compound, space group, method, result
SiSeBr, P2/m, r²SCAN+rVV10, distance to the next valence band 0.71 eV
Hf2In4Ga, P4/mbm, r²SCAN, mean Bader basin volume (Hf) 16.9 Å³; mean Bader basin volume (In) 25.3 Å³; mean Bader basin volume (Ga) 20.6 Å³